Task: estimate the DFT (r2SCAN) result for tetragonal LuRuSn (P4/nmm, no. 129).
Answer: phonon resistivity ρ_ph perpendicular to c at T = 300 K 27.79 μΩ cm, phonon resistivity ρ_ph parallel to c at T = 300 K 50.16 μΩ cm, electron-phonon coupling strength λ 0.346 and electron mean free path λ (300 K) 5.914 nm

Q: What does DFT (r2SCAN) give for tetragonal SrZnGaN (P4/nmm, no. 129)?
A: The phonon resistivity ρ_ph perpendicular to c at T = 300 K is 11.32 μΩ cm, the phonon resistivity ρ_ph parallel to c at T = 300 K is 84.44 μΩ cm, the electron-phonon coupling strength λ is 0.414 and the electron mean free path λ (300 K) is 10.14 nm.

Task: estimate the DFT (PBEsol) result for Sc2RuIn (P4/mmm).
Answer: phonon resistivity ρ_ph perpendicular to c at T = 300 K 17.40 μΩ cm, phonon resistivity ρ_ph parallel to c at T = 300 K 10.24 μΩ cm, electron-phonon coupling strength λ 0.216 and electron mean free path λ (300 K) 12.57 nm

Q: What does DFT (r2SCAN) give for rhombohedral Hf2PdN (R3m, no. 160)?
A: The phonon resistivity ρ_ph perpendicular to c at T = 300 K is 47.66 μΩ cm, the phonon resistivity ρ_ph parallel to c at T = 300 K is 224.6 μΩ cm, the electron-phonon coupling strength λ is 0.729 and the electron mean free path λ (300 K) is 2.732 nm.

Task: estimate the DFT (r2SCAN) result for tetragonal Zr4RuCu (P4/mmm, no. 123).
Answer: phonon resistivity ρ_ph perpendicular to c at T = 300 K 19.35 μΩ cm, phonon resistivity ρ_ph parallel to c at T = 300 K 52.22 μΩ cm, electron-phonon coupling strength λ 0.366 and electron mean free path λ (300 K) 6.538 nm

Task: estimate the DFT (r2SCAN) result for tetragonal ZrTi2Ag (P4/mmm, no. 123).
Answer: phonon resistivity ρ_ph perpendicular to c at T = 300 K 41.50 μΩ cm, phonon resistivity ρ_ph parallel to c at T = 300 K 61.15 μΩ cm, electron-phonon coupling strength λ 0.369 and electron mean free path λ (300 K) 3.853 nm

Q: What does DFT (r2SCAN) give for trigonal ZrNbWN3 (P-3m1, no. 164)?
A: The phonon resistivity ρ_ph perpendicular to c at T = 300 K is 59.28 μΩ cm, the phonon resistivity ρ_ph parallel to c at T = 300 K is 156.4 μΩ cm, the electron-phonon coupling strength λ is 0.772 and the electron mean free path λ (300 K) is 2.840 nm.

Task: estimate the DFT (r2SCAN) result for trigonal MgLaPt2Al2 (P-3m1, no. 164).
Answer: phonon resistivity ρ_ph perpendicular to c at T = 300 K 21.82 μΩ cm, phonon resistivity ρ_ph parallel to c at T = 300 K 105.7 μΩ cm, electron-phonon coupling strength λ 0.609 and electron mean free path λ (300 K) 5.553 nm